First-principles data

We ran ωB97M-V//ωB97X-D3(BJ) on the gas-phase dissociation TaO(OH)(OtBu)2⁻ (in loosely held pieces) → Ta(OH)(OtBu)2⁻ + O (remark: not checked against measurements; the ion is at best metastable) and found that its energy change on dissociation at 0 K is 8.13 eV.

When the reaction O-H* + SiH2Cl2 → O-SiH2Cl* + HCl (first ligand exchange) on hydroxylated anatase TiO2(001), with 4.7 terminal OH per nm² (1.28 nm² cell) is calculated with ωB97M-V//r²SCAN+rVV10 (remark: not checked against measurements; other bonds change too), the reaction energy ΔE, separated reactants → separated products is 0.11 eV.

When an N atom (bonded to H, C and Si; accepting an H bond from O, donating an H bond to O) of intact adsorbed SiH2(NHtBu)2 on dried a-SiO2 with strained, exposed Si atoms and 1.4 free OH groups per nm² (coverage = 0.69/nm2) is calculated with PBEsol ΔSCF on r²SCAN+rVV10 geometries (remark: not checked against measurements; one small patch, and a learned potential made the glass; the surface is metastable, as it has a lower form), the core-level N 1s binding-energy shift (relative to N bonded to H, C and Si in gaseous SiH2(NHtBu)2) is 1.15 eV.

We ran HISS on Si on Hf's site next to W on Hf's site in monoclinic HfO2 (P21/c) (net spin 1 μB at charge -1 and 2 μB at charge -2, in a metastable form at charge -2) (remark: may be a broken-symmetry spin state; the host also self-traps holes; such values missed their lab check) and found that its vertical PL energy, valence band hole captured by the defect at q = -2 is 4.51 eV.